Calculated properties

At the LAK on r2SCAN geometries level, GaN (space group P63mc) with 1.39% Sn occupancy of the N sites (6.1×10²⁰ Sn atoms per cm³) (neutral dopants on a regular lattice, r2SCAN cell of the dopant-free crystal, SOC off) (remark: not checked against measurements) shows a computed mean energy of the lowest minority-spin Sn p level in the gap (above the valence band edge) of 1.38 eV, a computed bottom of the lowest minority-spin Sn p level in the gap (above the valence band edge) of 1.35 eV, a computed top of the lowest minority-spin Sn p level in the gap (above the valence band edge) of 1.40 eV, a filling of the lowest minority-spin Sn p level in the gap of 100 % and a share on Sn of the lowest minority-spin Sn p level in the gap of 35 %.